First-principles data

Crystal, Symmetry, Method, Result
monoclinic Zr3HfO8, "C2/m, #12", PBEsol, volume 12.6 Å³/atom
tetragonal Al4Ni2CoNb, "P4/mmm, #123", r2SCAN, density of states within about 0.2 eV of the Fermi level 0.387 states/eV per atom; spin polarisation near the Fermi level -21.68 %; largest spin moment on one atom 1.378 μB